Simulation summary

Within r²SCAN, Zr2Pt2SiGe in Pmn21 is found to have a formation energy of -1.16 eV per atom.
A Lu_Y center (14-fold site) in hexagonal Y6PdIn2 in P-62m (1 in 18) was studied in MS-PBEl, where its density of states within about 0.4 eV of the Fermi level equals 1.334 states/eV per atom.
Within r2SCAN+SOC, S substituting for P in Ga2PSb in I-42d (1 in 10) (remark: doubtful: it includes the strain energy of another functional's geometry) is found to have a substitution energy of 0.67 eV.
rhombohedral CoPdPt2Se6 in R-3 was studied in r²SCAN, where its elastic constant C33 equals 62.78 GPa, its elastic constant C44 equals 11.86 GPa, its energy of mixing from CoPd3Se6 and CoPt3Se6 in the R-3 structure equals -59.19 meV/atom, its Poisson's ratio (Hill average) equals 0.347, its longitudinal speed of sound in a polycrystal equals 3.351 km/s and its transverse speed of sound in a polycrystal equals 1.622 km/s.
Within r²SCAN, monoclinic nickel tungstate in P2/c (remark: not the ground state) is found to have a magnetic moment of 0.33 μB per atom.
Within WC, the (100) surface plane of tetragonal Hf3Si in I4/mmm (8.2 Å film) (remark: doubtful: it includes the strain energy of another functional's geometry) is found to have a surface energy of 1.82 J/m².
A neutral Si vacancy (next to 4 C) in Si2C in I-4m2 (54-atom cell) was studied in AM05, where its density of states within about 0.4 eV of the Fermi level equals 0.183 states/eV per atom.
An Al_Pb center (next to 2 S and 4 Te) in triclinic Pb6SSeTe4 in P1 (1 in 18) was studied in r²SCAN, where its lattice constant a equals 4.520 Å, its lattice constant b equals 9.162 Å, its lattice constant c equals 10.00 Å and its change in volume per atom equals -0.412 %.
A Cs_Ba center in orthorhombic barium titanate in Amm2 (1 in 8) was studied in revPBE0, where its calculated gap between filled and empty levels equals 0.000 eV and its largest spin moment on one atom equals 0.129 μB.
Within rev-vdW-DF2, a sheet of ZrTiS2Se2 in P2/m (2 layers) is found to have a work function of 5.79 eV.
Within SevenNet-0+D3(BJ) (machine-learned potential), the (110) surface plane of cubic SrReF6 in Fm-3m (9.2 Å film) is found to have a surface energy of 0.55 J/m².
Within AM05, a Pd_Ag center in tetragonal Au2AgSn in P4/mmm (1 in 8) is found to have a density of states within about 0.4 eV of the Fermi level of 0.306 states/eV per atom.
The (100) surface of MgHg4SeTe4 in Imm2 (9.1 Å film) was studied in r²SCAN, where its calculated smallest direct gap equals 1.079 eV.
tetragonal ZrPbO4 in I41/a was studied in sX-LDA, where its calculated smallest direct gap equals 2.969 eV.
Within r2SCAN+D3(BJ), a Sb_Te center (next to 2 Hf and 1 Pt) in a sheet of Hf2PtSe4Te2 (1 in 10) is found to have a calculated widest gap near the Fermi level of 0.404 eV and a calculated gap between filled and empty levels of 0.000 eV.
HfZr3N in Pm-3m was studied in r²SCAN, where its lattice constant a equals 4.548 Å.